[r²SCAN] Zn2Co3Mg [P-62m, No. 189]: density = 7.22 g/cm³, energy above competing phases = 184 meV/atom, cohesive energy = 3.04 eV/atom, states at Fermi level = 0.76 per eV per atom
[r²SCAN] MoZr3N6 [Ibca, No. 73]: density = 6.03 g/cm³, energy above competing phases = 76 meV/atom, cohesive energy = 6.46 eV/atom
[r²SCAN+rVV10] PtMgSc3P5 [P3m1, No. 156]: density = 4.65 g/cm³, energy above competing phases = 165 meV/atom, cohesive energy = 5.02 eV/atom, states at Fermi level = 0.24 per eV per atom
[r²SCAN+U] Cr2NiGeO6 [Pnma, No. 62]: density = 5.22 g/cm³, energy above competing phases = 108 meV/atom
[rev-vdW-DF2] SnGaSe2 [P3m1, No. 156]: density = 5.19 g/cm³, states at Fermi level = 0.031 per eV per atom
[r²SCAN+rVV10] lead-tin yellow type I [Pbam, No. 55]: density = 8.27 g/cm³, energy above competing phases = -18 meV/atom, cohesive energy = 4.59 eV/atom
[r²SCAN] defect chalcopyrite zinc aluminum selenide: density = 4.27 g/cm³, energy above competing phases = -30 meV/atom, cohesive energy = 3.67 eV/atom [measured: density 4.37 g/cm³ (chalcopyrite type)]
[r²SCAN] W2NaKO6 [P4/mmm, No. 123]: density = 7.36 g/cm³, energy above competing phases = 2 meV/atom, cohesive energy = 5.80 eV/atom, states at Fermi level = 0.20 per eV per atom
[r²SCAN+rVV10] Pt3P4 [P21/c, No. 14]: density = 10.88 g/cm³, energy above competing phases = 69 meV/atom, cohesive energy = 5.29 eV/atom, states at Fermi level = 0.15 per eV per atom
[r²SCAN+rVV10] Bi4O5S [C2/c, No. 15]: density = 8.63 g/cm³, energy above competing phases = 52 meV/atom, cohesive energy = 3.93 eV/atom
[r²SCAN] Pt3Sc3Si2 [Cmcm, No. 63]: density = 9.24 g/cm³, energy above competing phases = 78 meV/atom, cohesive energy = 6.01 eV/atom, states at Fermi level = 0.54 per eV per atom
[r²SCAN+U] IrGaFe2O6 [Ibca, No. 73]: density = 7.44 g/cm³
[r²SCAN] beta-strontium cyanamide: density = 3.08 g/cm³, energy above competing phases = -415 meV/atom, cohesive energy = 5.73 eV/atom
[r²SCAN+rVV10] platinum diphosphide [C2/c, No. 15]: density = 8.51 g/cm³, cohesive energy = 5.07 eV/atom [measured: PtP2 (Pa-3): density 9.01 g/cm³]
[r²SCAN] W3Te [P4/nmm, No. 129]: density = 14.61 g/cm³, energy above competing phases = 225 meV/atom, cohesive energy = 6.36 eV/atom, states at Fermi level = 0.43 per eV per atom
[r²SCAN] CuBS2 [Pmc21, No. 26]: density = 4.07 g/cm³, energy above competing phases = 44 meV/atom, cohesive energy = 4.40 eV/atom
[r²SCAN] FeZr3B4 [Pmmm, No. 47], non-spin-polarized: density = 6.57 g/cm³, cohesive energy = 6.55 eV/atom, states at Fermi level = 0.335 per eV per atom
[r²SCAN] TaNb7Mn16Sn8 [I4mm]: density = 8.22 g/cm³, energy above competing phases = 37 meV/atom, cohesive energy = 4.17 eV/atom, states at Fermi level = 0.52 per eV per atom
[r²SCAN] AgIr [R-3m, No. 166]: density = 16.03 g/cm³, energy above competing phases = 353 meV/atom, cohesive energy = 4.64 eV/atom, states at Fermi level = 0.79 per eV per atom
[r²SCAN] TiSi2N4 [P-3m1, No. 164]: density = 3.64 g/cm³, energy above competing phases = 101 meV/atom, cohesive energy = 6.06 eV/atom
[r²SCAN+U] AgNi3Fe2O10B2 [P21/c, No. 14]: density = 5.39 g/cm³, energy above competing phases = 48 meV/atom
[r²SCAN+U] W2MnBa4LiO12 [P3m1, No. 156]: density = 6.96 g/cm³, energy above competing phases = 37 meV/atom
[PBEsol] Y3FeC [Cmcm]: density = 5.52 g/cm³, energy above competing phases = 211 meV/atom, states at Fermi level = 1.03 per eV per atom
[r²SCAN] tungsten dinitride [P-6m2, No. 187]: density = 12.28 g/cm³, energy above competing phases = 110 meV/atom [measured: WN2 (phase not stated): density 7.7 g/cm³ (298 K)]
[r²SCAN+U] ZrTiVO6 [Pca21]: density = 5.09 g/cm³, energy above competing phases = 7 meV/atom
[r²SCAN] SrTi3Au5 [P21/m]: density = 11.19 g/cm³, energy above competing phases = 46 meV/atom, cohesive energy = 4.20 eV/atom, states at Fermi level = 0.59 per eV per atom
[r²SCAN+rVV10] Sn5Te4 [Cm]: density = 6.31 g/cm³, energy above competing phases = 11 meV/atom, cohesive energy = 3.28 eV/atom, states at Fermi level = 0.02 per eV per atom
[r²SCAN] Cu3RuSi3 [C2/m, No. 12]: density = 7.05 g/cm³, energy above competing phases = 85 meV/atom, cohesive energy = 4.77 eV/atom, states at Fermi level = 0.20 per eV per atom
[r²SCAN] Cu2Ni3W [P21/m, No. 11]: density = 11.69 g/cm³, energy above competing phases = 19 meV/atom, cohesive energy = 4.98 eV/atom, states at Fermi level = 0.57 per eV per atom
[r²SCAN+U] OsCrSr2O6 [P4/nnc, No. 126]: density = 7.15 g/cm³, energy above competing phases = 7 meV/atom
[r²SCAN] calcium scandate [Cmcm, No. 63]: density = 3.89 g/cm³, energy above competing phases = 16 meV/atom, cohesive energy = 6.75 eV/atom [measured: CaSc2O4 (Pnma): density 3.89 g/cm³]
[r²SCAN+U] RuCrFe2O6 [R3, No. 146]: density = 5.87 g/cm³, energy above competing phases = 72 meV/atom